Calculated properties

When SiGe3 (space group Cmcm) is calculated with r2SCAN meta-GGA, the density ρ is 4.631 g cm⁻³, the avg. NN distance r<sub>NN</sub> is 2.402 Å, the cell length a is 7.932 Å, the unit-cell parameter b is 11.22 Å, the cell length c is 3.966 Å and the average distance from the Si site to its 4 nearest neighbors is 2.405 Å.
We ran r2SCAN meta-GGA on Si<sub>3</sub>GeC<sub>4</sub> (space group P-43m, cubic) and found that its density ρ is 3.973 g cm⁻³, its avg. NN distance r<sub>NN</sub> is 1.900 Å, its cell length a is 4.408 Å, its average bond length from Si to its 4 closest atoms is 1.892 Å and its average bond length from Ge to its 4 closest atoms is 1.962 Å.
We ran r2SCAN meta-GGA on Al<sub>2</sub>TlCo<sub>3</sub> (space group P4/mmm, tetragonal) and found that its density ρ is 9.403 g cm⁻³, its avg. NN distance r<sub>NN</sub> is 2.501 Å, its cell length a is 2.873 Å, its cell length c is 9.307 Å and its average distance from the Tl site to its 8 nearest neighbors is 2.778 Å.
We ran DFT (PBEsol) on PdNiFe<sub>2</sub> (space group Cmmm, orthorhombic) and found that its density ρ is 9.528 g cm⁻³, its avg. NN distance r<sub>NN</sub> is 2.554 Å, its cell length a is 5.109 Å, its unit-cell parameter b is 7.316 Å, its cell length c is 2.581 Å and its average distance from the Ni site to its 12 nearest neighbors is 2.574 Å.
We ran DFT (PBEsol) on BaSWO<sub>6</sub> (space group P3, trigonal) and found that its density ρ is 5.374 g cm⁻³, its avg. NN distance r<sub>NN</sub> is 1.766 Å, its cell length a is 5.392 Å, its cell length c is 5.513 Å and its average distance from the S site to its 3 nearest neighbors is 1.581 Å.
When AlHfZn (space group I4mm) is calculated with r2SCAN meta-GGA, the density ρ is 8.865 g cm⁻³, the avg. NN distance r<sub>NN</sub> is 2.747 Å, the cell length a is 3.027 Å, the cell length c is 11.07 Å and the average distance from the Al site to its 12 nearest neighbors is 2.873 Å.
We ran r2SCAN meta-GGA on Ti<sub>2</sub>HfCN (space group Imm2, orthorhombic) and found that its density ρ is 7.829 g cm⁻³, its avg. NN distance r<sub>NN</sub> is 2.131 Å, its average bond length from N to its 6 closest atoms is 2.152 Å and its average bond length from C to its 6 closest atoms is 2.156 Å.
Measurements on TiCs2Cl6 (Fm-3m) find a density of 3.28 g/cm³ (298 K) and a = 10.22 Å (K2PtCl6 type). When TiCs<sub>2</sub>Cl<sub>6</sub> (space group Fm-3m, cubic) is calculated with r2SCAN meta-GGA, the density ρ is 3.160 g cm⁻³, the avg. NN distance r<sub>NN</sub> is 2.646 Å, the cell length a is 10.34 Å and the average bond length from Cs to its 12 closest atoms is 3.664 Å.
When In<sub>3</sub>N<sub>2</sub>As (space group P3m1, trigonal) is calculated with DFT (PBEsol), the density ρ is 6.513 g cm⁻³, the avg. NN distance r<sub>NN</sub> is 2.263 Å, the cell length a is 3.743 Å, the cell length c is 18.81 Å and the mean first-shell distance ⟨R⟩ for the In site is 2.281 Å.
We ran r2SCAN meta-GGA on Al<sub>2</sub>PtMo (space group P4/mmm, tetragonal) and found that its density ρ is 9.820 g cm⁻³, its avg. NN distance r<sub>NN</sub> is 2.676 Å, its cell length a is 4.168 Å, its cell length c is 3.359 Å and its average distance from the Pt site to its 12 nearest neighbors is 2.766 Å.
We ran r²SCAN+rVV10 on HfPt2Se4Te2 (space group P-3m1) and found that its density ρ is 8.681 g cm⁻³, its avg. NN distance r<sub>NN</sub> is 2.619 Å, its cell length a is 3.827 Å, its cell length c is 17.19 Å and its average distance from the Hf site to its 6 nearest neighbors is 2.691 Å.
We ran DFT (PBEsol) on NaKRbP (space group F-43m, cubic) and found that its density ρ is 2.675 g cm⁻³, its avg. NN distance r<sub>NN</sub> is 3.302 Å, its cell length a is 7.625 Å and its average distance from the P site to its 8 nearest neighbors is 3.302 Å.
As measured, NiSi (Pnma) has a density of 5.93 g/cm³. When B20 NiSi (space group P213) is calculated with r2SCAN meta-GGA, the density ρ is 6.476 g cm⁻³, the avg. NN distance r<sub>NN</sub> is 2.334 Å, the cell length a is 4.465 Å and the average distance from the Si site to its 13 nearest neighbors is 2.560 Å.
When Ba<sub>2</sub>STe (space group R3m, rhombohedral) is calculated with r2SCAN meta-GGA, the density ρ is 4.718 g cm⁻³, the avg. NN distance r<sub>NN</sub> is 3.310 Å, the cell length a is 4.659 Å, the cell length c is 24.39 Å and the minimum Ba–neighbor distance d<sub>min</sub> is 3.241 Å.
When AuCuGa2TeSe3 (space group Cm) is calculated with r2SCAN meta-GGA, the density ρ is 6.477 g cm⁻³, the avg. NN distance r<sub>NN</sub> is 2.447 Å, the cell length a is 8.047 Å, the unit-cell parameter b is 8.231 Å, the cell length c is 7.144 Å and the angle between the a and c axes of the conventional cell is 124.1 deg.
We ran r²SCAN+rVV10 on Hf<sub>2</sub>ZrSSe<sub>5</sub> (space group P3m1, trigonal) and found that its density ρ is 6.485 g cm⁻³, its avg. NN distance r<sub>NN</sub> is 2.648 Å, its cell length a is 3.745 Å, its cell length c is 18.45 Å and its average distance from the Hf site to its 6 nearest neighbors is 2.667 Å.
We ran r2SCAN meta-GGA on In5GaAs6 (space group P3m1) and found that its density ρ is 5.488 g cm⁻³, its avg. NN distance r<sub>NN</sub> is 2.596 Å, its cell length a is 4.259 Å, its cell length c is 21.06 Å and its average distance from the As site to its 4 nearest neighbors is 2.617 Å.
When PbAl<sub>4</sub>Co<sub>5</sub> (space group P4/mmm, tetragonal) is calculated with DFT (PBEsol), the density ρ is 8.202 g cm⁻³, the avg. NN distance r<sub>NN</sub> is 2.490 Å, the cell length a is 2.870 Å, the cell length c is 14.99 Å and the average distance from the Pb site to its 8 nearest neighbors is 2.788 Å.
We ran r²SCAN+D3(BJ) on YLiTe<sub>2</sub> (space group R3m, rhombohedral) and found that its density ρ is 4.011 g cm⁻³, its avg. NN distance r<sub>NN</sub> is 2.837 Å, its cell length a is 4.746 Å, its cell length c is 22.35 Å and its average distance from the Li site to its 3 nearest neighbors is 2.781 Å.
When Mg<sub>2</sub>Ge<sub>4</sub>S<sub>3</sub>Se<sub>3</sub> (space group Cm, monoclinic) is calculated with HSE06 hybrid DFT, the density ρ is 4.408 g cm⁻³, the avg. NN distance r<sub>NN</sub> is 2.554 Å, the cell length a is 20.04 Å, the unit-cell parameter b is 3.864 Å, the cell length c is 6.959 Å and the angle between the a and c axes of the conventional cell is 110.0 deg.
When NbMoSi2 (space group P3m1) is calculated with DFT (PBEsol), the density ρ is 6.684 g cm⁻³, the avg. NN distance r<sub>NN</sub> is 2.552 Å, the cell length a is 3.078 Å, the cell length c is 14.84 Å and the average distance from the Si site to its 6 nearest neighbors is 2.570 Å.
We ran r²SCAN+D3(BJ) on AlNH<sub>2</sub> (space group P3m1, trigonal) and found that its density ρ is 1.881 g cm⁻³, its avg. NN distance r<sub>NN</sub> is 1.316 Å, its cell length a is 3.126 Å, its cell length c is 4.486 Å and its mean first-shell distance ⟨R⟩ for the Al site is 1.604 Å.
When SnSbSe<sub>3</sub> (space group R-3, rhombohedral) is calculated with rVV10, the density ρ is 5.390 g cm⁻³, the avg. NN distance r<sub>NN</sub> is 2.681 Å, the cell length a is 7.098 Å, the cell length c is 20.23 Å and the average distance from the Sn site to its 4 nearest neighbors is 2.662 Å.
When SnGaCu (space group F-43m, cubic) is calculated with r2SCAN meta-GGA, the density ρ is 7.363 g cm⁻³, the avg. NN distance r<sub>NN</sub> is 2.643 Å, the cell length a is 6.103 Å and the average distance from the Cu site to its 8 nearest neighbors is 2.643 Å.
When Hg<sub>6</sub>SSe<sub>5</sub> (space group P3m1, trigonal) is calculated with r2SCAN meta-GGA, the density ρ is 7.784 g cm⁻³, the avg. NN distance r<sub>NN</sub> is 2.649 Å, the cell length a is 4.340 Å, the cell length c is 21.32 Å and the average distance from the Hg site to its 4 nearest neighbors is 2.661 Å.
When Cu₂AgVTe₄ (space group P-42m) is calculated with r2SCAN meta-GGA, the density ρ is 5.931 g cm⁻³, the avg. NN distance r<sub>NN</sub> is 2.577 Å, the cell length a is 5.938 Å, the cell length c is 6.324 Å, the average bond length from Cu to its 4 closest atoms is 2.549 Å and the average bond length from Ag to its 4 closest atoms is 2.740 Å.
When Na<sub>2</sub>HOCl (space group P2<sub>1</sub>/m, monoclinic) is calculated with r2SCAN meta-GGA, the density ρ is 2.171 g cm⁻³, the avg. NN distance r<sub>NN</sub> is 1.854 Å, the cell length a is 5.833 Å, the unit-cell parameter b is 3.634 Å, the cell length c is 7.266 Å and the angle between the a and c axes of the conventional cell is 102.1 deg.
When Ac<sub>4</sub>N<sub>2</sub>SeO<sub>2</sub> (space group C2/m, monoclinic) is calculated with DFT (PBEsol), the density ρ is 8.033 g cm⁻³, the avg. NN distance r<sub>NN</sub> is 2.538 Å, the cell length a is 13.13 Å, the unit-cell parameter b is 3.936 Å, the cell length c is 10.49 Å and the angle between the a and c axes of the conventional cell is 127.0 deg.
When AuBaGe<sub>2</sub> (space group R-3m, rhombohedral) is calculated with r2SCAN meta-GGA, the density ρ is 8.033 g cm⁻³, the avg. NN distance r<sub>NN</sub> is 2.820 Å, the cell length a is 4.345 Å, the cell length c is 18.18 Å and the average distance from the Au site to its 6 nearest neighbors is 2.657 Å.
When CuPtMoTi (space group Pmmm, orthorhombic) is calculated with r2SCAN meta-GGA, the density ρ is 11.61 g cm⁻³, the avg. NN distance r<sub>NN</sub> is 2.688 Å, the cell length a is 3.710 Å, the unit-cell parameter b is 3.889 Å, the cell length c is 3.988 Å and the average distance from the Mo site to its 12 nearest neighbors is 2.732 Å.
We ran r2SCAN meta-GGA on CuPtZr<sub>4</sub> (space group Cmmm, orthorhombic) and found that its density ρ is 8.745 g cm⁻³, its avg. NN distance r<sub>NN</sub> is 2.875 Å, its cell length a is 4.639 Å, its unit-cell parameter b is 11.01 Å, its cell length c is 4.637 Å and its average distance from the Pt site to its 12 nearest neighbors is 3.011 Å.
We ran r2SCAN meta-GGA on In<sub>2</sub>ZnCu<sub>2</sub>Se<sub>4</sub>S (space group Cm, monoclinic) and found that its density ρ is 5.443 g cm⁻³, its avg. NN distance r<sub>NN</sub> is 2.410 Å, its cell length a is 21.07 Å, its unit-cell parameter b is 4.061 Å, its cell length c is 5.701 Å and its angle between the a and c axes of the conventional cell is 105.7 deg.